Computed values

| crystal | case | method | remark | result |
|---|---|---|---|---|
| Ga(CH3)3 + SiCl4 → Ga(CH3)2Cl + SiCl3CH3 (gas-phase ligand exchange) | - | transition-state theory with Eckart tunneling on ωB97M-V//ωB97X-D3(BJ) | not checked against measurements | log10 of the reaction probability per collision (100 °C, high-pressure limit) -20.6; log10 of the reaction probability per collision (200 °C, high-pressure limit) -17.5; log10 of the reaction probability per collision (300 °C, high-pressure limit) -15.4; log10 of the reaction probability per collision (400 °C, high-pressure limit) -13.9 |
| hydroxylated monoclinic HfO2(001) (bridging OH density 7.6 nm⁻²) | band of the skeletal bend at Hf bonded to three Cl and three O (mixed with the bend of OH bonded to three Hf; antisymmetric Hf-O stretch of O bonded to three Hf; one mode per cell) at the reacting site after the step O-H* + HfCl4 → O-HfCl3* + HCl, 1.1 nm² cell | r2SCAN+rVV10 | not checked against measurements; the product may have lower forms; less sure, as it couples to atoms that were held | infrared intensity (per cell, field normal to the surface) 7.3 km/mol |
| the aqueous cleavage of the Si-O bond of Si(CH3)3-OSi(OH)3 (a cluster model of a silylated oxide or low-k film) by NH3 | 3 further explicit waters, etchant at 1 mol/L, direct path with no adduct | LC-ωPBE-D3(BJ)/SMD//B3LYP-D4 | this method missed its lab check | Gibbs energy barrier at 25 °C (largest rise from the reactants or any minimum reached first) 108.6 kJ/mol; log10 of the Eyring rate per bond in s⁻¹ (25 °C, 1 mol/L of etchant) -6.2 |
| porous organosilicate glass (SiCOH) with two methyl groups to three Si (modelled as Si27C18O45H54) | reaction Si-CH3 + HCl → Si-Cl + CH4 of one molecule with one Si-CH3 bond, at one 1.84 Å bond picked as typical, with the attacked Si bonded to 3 O and 1 C, and the leaving C to 3 H and 1 Si at angles of 111°, 111° and 112° to the bond | r2SCAN+rVV10 | barely checked against measurements; the glass is a bond-switching model; probably about 0.2 eV too low, to judge by coupled cluster on molecules | transition-state energy (relative to the free gas and the empty glass) 1.66 eV; activation barrier (from the molecule's lowest state beside the bond) 1.99 eV |
| amorphous Si3N4 surface terminated with 4.3 NH2 and 4.3 NH per nm² | etch step (*N)2SiF2 + HF(g) → (*N)SiF3 + *NH (HF breaking the Si-N back bond, with a neighbouring group of the surface as the proton's relay; once the site has reacted with 1 HF; the site also has a dative bond to *NH), at the Si that starts bonded to F at 1.64, F at 1.68, N at 1.86, N at 1.96 and N at 1.97 Å, whose 1.86 Å bond breaks, 1.16 nm² cell | rev-vdW-DF2//r2SCAN+rVV10 | not checked against measurements; one patch of a glass that a learned potential made; one site of one small amorphous model; the surface is metastable, as it has a lower form | adsorption energy before reaction (negative if bound) -0.90 eV; reaction energy (from the separated reactants to the product, at the best site found) -3.67 eV |
| Si(nPr)Cl3 adsorbed on amorphous SiO2 with 4.1 OH per nm² | coverage 0.69 per nm², intact | r2SCAN+rVV10 | one small patch, and a learned potential made the glass; the surface is metastable, as it has a lower form | shortest hydrogen bond (O-H···Cl, from the surface's H to the acceptor) 2.35 Å; largest change in Si-Cl bond length on adsorption 0.023 Å; largest change in Si-C bond length on adsorption -0.010 Å |
| monoclinic Ga2O3 | H_i–Fe_Ga, charge +1, spin 5/2, on the Ga site with 6 O at a mean 2.00 Å, about Cs symmetry, nucleus: O with 2 Ga at 1.84 to 1.96 Å and 1 Fe at 1.92 Å, 1.92 Å from the atom with the most spin, mean of 2 alike | PBEsol on HSE06 geometries | - | isotropic ¹⁷O hyperfine coupling a -13.2 MHz; axial ¹⁷O hyperfine coupling b (A∥ = a + 2b) -1.85 MHz; quadrupole coupling eQVzz/h of ¹⁷O 3.52 MHz; net spin on the atom (in its Voronoi cell) 0.208 electrons |
| one Rh atom on free-standing monolayer h-BN with a 21.8° tilt boundary of pentagons and heptagons, with N-N bonds | - | rev-vdW-DF2 on r2SCAN+rVV10 geometries | the same calculation in r2SCAN+rVV10 missed its lab check | binding energy (at its deepest site, against the free atom, positive if bound) 2.07 eV; energy relative to an adatom on the pristine sheet (at its deepest site) -0.74 eV |
| an adlayer of atomic F on Ru/Si-terminated CsCl-type RuSi(110) | 0.97 nm² cell | rev-vdW-DF2 | - | work function (8.2 per nm²) 6.96 eV; mean Bader charge per adsorbate (8.2 per nm²) -0.83 e |
| surface reaction CCHCHCC_ads → CHCC_ads + CHC_ads over Ru(10-15) | - | optB88-vdW//rev-vdW-DF2 | not checked against measurements | reaction energy (each species adsorbed separately) 0.00 eV |
| free-standing defect-free graphene with one Mo adatom, at 4% biaxial tensile strain | - | r2SCAN+rVV10 | this method missed its lab check | binding energy (at its deepest site, against the free atom, positive if bound) 0.46 eV; energy relative to the free atom (at the transition state for passing through) 4.59 eV; energy relative to bulk Mo (at its deepest site) 5.53 eV; energy relative to bulk Mo (at the transition state for passing through) 10.58 eV |
| amorphous indium gallium zinc oxide with an atomic ratio of In:Ga:Zn = 5:1:6 | O atom (bonded to 1 In and 3 Zn at 1.98 to 2.12 Å), defect-free, quenched sample 4 | LAK on r2SCAN geometries | such values missed their lab check; a learned potential made the glass | quadrupole coupling C_Q of ¹⁷O 2.80 MHz |
| N in place of one Cu atom 2.5 Å below the Cu(110) surface | N relaxes off the site | RPBE on rescaled rev-vdW-DF2 geometries | the same calculation in rev-vdW-DF2 missed its lab check on pure metals; metastable, as a structure with a displaced host atom lies lower | substitution energy (N taken from gaseous NH3 minus 3/2 H2, Cu returned to solid Cu) 3.74 eV; segregation energy (from the like site 3.7 Å deep, negative if this site is favored) -0.07 eV |
| reaction CCHCHO* + O* → CCHCO* + OH* on the Ir(111) surface | - | RPBE//rev-vdW-DF2 | not checked against measurements | reaction energy (each species adsorbed separately) 0.04 eV |
| aq. reaction producing SiH3(OOH) + SiH4 from H2O2 + Si2H6 | undissociated molecules at 1 mol/L in pure water, no explicit solvent | ωB97M-V/C-PCM//B3LYP-D4 | checked against only a few measurements | Gibbs energy of reaction at 25 °C -69.6 kJ/mol |
| amorphous Ga-Zn oxide (Ga:Zn = 5:1) | O atom (neighbours Ga at 1.88 Å (which has 4 O), Ga at 1.92 Å (3 O), Ga at 1.92 Å (5 O); 2.74 Å from the defect) at an O vacancy (charge +1; the missing O was bonded to 2 Ga and 1 Zn; nearest metals Ga at 1.6 Å, Zn at 2.0 Å, Ga at 2.5 Å, Ga at 2.8 Å and Ga at 3.2 Å) | LAK on r2SCAN geometries | a learned potential made the glass; this form is never the stable one in HSE06 | net s spin on the atom (in its PAW sphere) 0.008 electrons; net p spin on the atom (in its PAW sphere) 0.055 electrons |